K$_2$B$_2$Se$_7$ [#15] (calculated at 600 K) was studied in r2SCAN+rVV10, where its lattice thermal conductivity κ$_L$ of an individual 100 nm crystallite along the a axis equals 0.52 W/(m·K), its intragrain lattice thermal conductivity along b for a grain size of 100 nm equals 0.31 W/(m·K) and its κ$_L$ along c in a single 100 nm grain equals 0.41 W/(m·K).

Within DFT (r2SCAN), SnMg$_2$GeP$_4$ [#82] (calculated at 600 K) is found to have a phonon frequency below which 50% of the heat is carried of 51 cm^-1 and a phonon frequency below which 90% of the heat is carried of 133 cm^-1.